Y4SiAsS2 (space group P2/m) / DFT (r2SCAN) / average QTAIM atomic volume of Y 15.6 Å^3 / average QTAIM atomic volume of Si 32.9 Å^3 / average QTAIM atomic volume of As 32.4 Å^3 / average QTAIM atomic volume of S 29.0 Å^3
GdNi5 (space group P6/mmm) / DFT (r2SCAN) / color coordinate L* 83 / redness (a*) 0.00 / yellowness (b*) 3 / metric chroma C*ab 3